O_i in amorphous InGaZnO4 with a low mass density of 5.24 g/cm³ (incorporated as peroxide when the defect charge is 0, one O forming bonds of 2.14 and 2.15 Å to In, the other of 2.04 Å to Zn and 2.28 Å to In) was studied in HSE06 (relaxed in HSE06) (remark: a learned potential made the glass; not checked against measurements, and a related check on crystals missed; the RPA puts such levels lower in energy; one site in one model; includes a lasting rearrangement of the glass), where its E_c − ε(0/2−) equals 1.24 eV.